According to r2SCAN+rVV10, Si_Ge in free-standing puckered monolayer GeS (remark: a lower bound, as the guest's own compounds aren't counted; not checked against measurements) has a ΔE$_{f}$, neutral charge state, Ge-rich, Si supplied by diamond-cubic Si of 0.30 eV and a ΔE$_{f}$, neutral charge state, S-rich, Si supplied by diamond-cubic Si of -0.02 eV.